{"compound": "CsO3", "space_group": "P21/c", "system": "(010) surface, 9.0 Å film", "method": "DFT (r2SCAN)", "remark": "doubtful: the cell's symmetry or starting geometry may have kept it from a lower structure", "computed energy band gap [eV]": 0.00}